Computed values

Formula, Space group, Functional, "Near-Fermi-level density of states (DOS, window half-width ≈ 0.4 eV) [states/eV per atom]"
As5 P1 Y6, C2/m, HSE12s, 0.062